Calculated properties

individual Ge atom on the (100) surface of Ir by transition-state theory on r2SCAN+rVV10 (remark: this method missed its lab check on barriers) -> single-path hopping rate in the most favourable direction at 25 °C 0.00061 s⁻¹, single-path hopping rate in the most favourable direction at 100 °C 0.93 s⁻¹, single-path hopping rate in the most favourable direction at 250 °C 3900 s⁻¹, single-path hopping rate in the most favourable direction at 400 °C 400000 s⁻¹